B2GP-PLYP-D3(BJ)//ωB97X-D3(BJ) predicts that gaseous RuCl2(NH2)⁺ (triplet, cation of: amidodichlororuthenium) (remark: the singlet is spin-contaminated, so the true gap is probably about twice this; spin-contaminated) has a singlet–triplet electronic energy gap (E_S − E_T) of 0.00 eV.